Calculated properties

- MgPd8Sn2 in Immm, No. 71, double counting: following, bands: pbesol, kelvin: 600: PBEsol+DMFT at 600 K, paramagnetic energy gap from paramagnetic DMFT 0.0 eV, DMFT mass enhancement 1.01, electronic specific heat coefficient γ per formula unit from dynamical mean-field theory 6.9 mJ/(mol K²), largest long-time local moment (z component, paramagnetic DMFT) 0.01 μ_B, largest DMFT instantaneous local moment m_inst along the spin quantisation axis 0.57 μ_B